First-principles data

Formula  Space group  System  Method  E_strain [meV/atom]  Average in-plane normal stress (+ tensile, − compressive) [GPa]
CdK2SiTe4  Fmm2  +1.5% equibiaxial strain in (010)  PET-OMAD-S (machine-learned potential)  1.764  0.560